SmHIBr in R3m was studied in r²SCAN+rVV10, where its hole mass (in the ab plane) equals 0.92 m_e and its hole mass (along c) equals 1.5 m_e. Within r2SCAN, LiN$_3$·H$_2$O in P6$_3$/mcm, #193 is found to have a hole mass (in the ab plane) of 3.6 m_e and a hole mass (along c) of 1.2 m_e. Within r2SCAN, Li3Ca2RuO6 in C2/m is found to have a hole mass (along b) of 5.5 m_e, a hole mass (at 2° from the normal to the ab plane) of 6.5 m_e and a hole mass (at 2° from a) of 9.8 m_e. CeCl6F2 in P-1, no. 2 was studied in r²SCAN+rVV10, where its hole mass (at 4° from a) equals 2.0 m_e and its hole mass (at 2° from b) equals 16 m_e. Within r²SCAN+rVV10, SnTiF$_6$ in P2/c, #13 is found to have a hole mass (at 2° from the normal to the ab plane) of 1.1 m_e, a hole mass (along b) of 2.0 m_e and a hole mass (at 2° from a) of 20 m_e. YbNa$_3$Cl$_6$ in R3, #146 was studied in r²SCAN+rVV10, where its hole mass (in the ab plane) equals 5.5 m_e and its hole mass (along c) equals 38 m_e. Within r2SCAN, InSc$_3$Cu$_3$Ba$_3$O$_{12}$ in I222, #23 is found to have a hole mass (along a) of 4.5 m_e, a hole mass (along b) of 4.6 m_e and a hole mass (along c) of 4.8 m_e. RbAuSeS2 in C2/c was studied in r²SCAN+rVV10, where its hole mass (at 18° from [101]) equals 0.63 m_e, its hole mass (along b) equals 2.6 m_e and its hole mass (at 10° from [10−1]) equals 3.6 m_e. Within r2SCAN, ThHgNa$_2$S$_4$ in P2/m, #10 is found to have a hole mass (along b) of 0.52 m_e, a hole mass (at 7° from the normal to the bc plane) of 2.6 m_e and a hole mass (at 7° from c) of 8.4 m_e. Within r2SCAN, Ga$_3$Rb$_2$CsF$_{12}$ in R$\bar{3}$m, #166 is found to have a hole mass (in the ab plane) of 9.2 m_e and a hole mass (along c) of 31 m_e. Within r2SCAN, ZrAg$_2$Tl$_2$S$_4$ in C2/m, #12 is found to have a hole mass (along b) of 0.56 m_e, a hole mass (at 8° from the normal to the bc plane) of 0.81 m_e and a hole mass (at 8° from c) of 2.0 m_e. indium(III) phosphite in P6$_3$/m, #176 was studied in r2SCAN, where its hole mass (in the ab plane) equals 37 m_e and its hole mass (along c) equals 20 m_e. Within r2SCAN, Al$_2$Ca$_3$N$_4$ in P2$_1$/c, #14 is found to have a hole mass (along b) of 3.6 m_e, a hole mass (at 9° from a) of 4.2 m_e and a hole mass (at 9° from the normal to the ab plane) of 8.8 m_e. PbPF$_7$ in P$\bar{1}$, #2 was studied in r²SCAN+rVV10, where its hole mass (at 2° from a) equals 3.2 m_e and its hole mass (at 8° from [011]) equals 6.2 m_e. Within r²SCAN+U, NiCoGeO4 in Imma is found to have a hole mass (along a) of 5.1 m_e, a hole mass (along c) of 5.9 m_e and a hole mass (along b) of 15 m_e. C6H4BrClO in P21/c was studied in r²SCAN+rVV10, where its hole mass (along b) equals 2.1 m_e, its hole mass (at 8° from c) equals 4.3 m_e and its hole mass (at 8° from the normal to the bc plane) equals 35 m_e.